| Crystal | Symmetry | Method | Calculated bandgap [eV] |
|---|---|---|---|
| PdSnS3 | #12 | revTPSS | 1.0 |